| Crystal | Symmetry | Case | Method | Remark | Result |
|---|---|---|---|---|---|
| 2H-tungsten(IV) telluride | - | neutral tellurium-site vacancy (V(Te)), Te-rich | r2SCAN+rVV10 | - | defect formation enthalpy ΔH_f 2.8 eV |
| orthorhombic strontium tin oxide | Pnma | aluminum substituting for tin (Al(Sn)) | r2SCAN with HSE06 band edges | further charges may be stable | E_ZPL (electron capture, initial charge 0) 2.42 eV; structural relaxation energy after a defect of charge 0 captures an electron 0.99 eV; mean phonon energy ħω for electron capture at q = 0 56 meV; Huang–Rhys factor (lower bound) for electron capture in the 0 charge state 17.8; classical barrier for nonradiative electron capture in the 0 charge state 0.51 eV; PL peak position for radiative electron capture by the 0 charge state 1.43 eV |
| orthorhombic KBi2CuS4 | Cmc21 | magnesium substituting for copper (Mg(Cu)), in the growth that favours it most | r2SCAN with HSE06 band edges | - | formation energy with the Fermi level at midgap 0.42 eV |
| NdNiAl4 | Cmcm | (100) surface, ending in NdNiAl4 over NdNiAl4 | r2SCAN meta-GGA | - | work function 4.1 eV |
| SbO(AsO4) | P212121 | N on O's site, site 4a at 0.19 0.02 0.81, in the growth that favours it most | r2SCAN with HSE06 band edges | further charges may be stable | formation energy with the Fermi level at midgap 4.01 eV |
| orthorhombic CaNiPt | Imma | (101)-oriented surface, half a plane of Ni termination above Ca | r2SCAN meta-GGA | - | perpendicular relaxation of the outermost nickel atoms away from the slab's central plane -0.24 Å |
| AgGaTe2 | I-42d | Pm on Ag's site, in the growth that favours it most | r2SCAN+rVV10 with HSE06 band edges | further charges may be stable | formation energy at the VBM for charge state +2 1.18 eV; formation energy at the VBM for charge state +1 1.90 eV; formation energy at the VBM for charge state 0 2.53 eV |
| orthorhombic LaNiB3O7 | Cmme | (221)-oriented surface, 2 O termination above B, from the bulk band edges | HSE06 hybrid DFT | - | ionisation energy 7.3 eV |
| orthorhombic CaPd5P2 | Immm | (011)-oriented surface, Ca termination above Pd | r2SCAN meta-GGA | - | work function 3.0 eV |
| Ga2Te3 | Cc | Te on Ga's site, site 4a at 0.03 0.25 0.5, in the growth that favours it most | r2SCAN+rVV10 with HSE06 band edges | - | formation energy at the VBM for charge state +1 1.14 eV; formation energy at the VBM for charge state 0 1.42 eV; formation energy at the VBM for charge state -1 1.85 eV; formation energy at the VBM for charge state -2 3.07 eV; formation energy at the VBM for charge state -3 4.31 eV |
| tetragonal Ba6Fe8S15 | I4/m | (110)-oriented surface, half a plane of Ba2S termination above S | r2SCAN meta-GGA | - | calculated surface band gap 0.36 eV |
| Zn3(BO3)(PO4) | Cm | (010) surface, ending in half a plane of Zn over BO2, from the bulk band edges | HSE06 hybrid DFT | - | EA 2.3 eV |
| cubic rubidium fluosilicate | Fm-3m | (331)-oriented surface, 2 F termination above Rb | r2SCAN meta-GGA | - | surface energy per unit area 0.2 J/m2 |
| hexagonal molybdenum(IV) sulfide | P63/mmc | sulfur-site vacancy (V(S)) | DD-RSH-CAM | The perfect crystal gains by a distortion that a defect or a carrier set off in another calculation, so it is probably unstable at 0 K, and these numbers are for the undistorted form | acceptor ionization energy (0/-) 1.33 eV; transition level ε(0/-) measured down from the CBM 0.50 eV |
| cubic BiRhS | P213 | bismuth-site vacancy (V(Bi)), in the growth that favours it most | r2SCAN with HSE06 band edges | further charges may be stable | formation energy with the Fermi level at midgap 2.79 eV |
| rhombohedral ordered Ga0.5Al0.5F3 | R-3 | fluorine-site vacancy (V(F)) | HSE06 hybrid DFT | further charges may be stable | transition level ε(+/-) measured from the VBM 6.58 eV; transition level ε(+/-) measured down from the CBM 2.34 eV |